{"compound": "InAlO3", "space_group": "R3m", "system": "at 6 GPa", "method": "DFT-r2SCAN", "volume [Å^3/atom]": 11}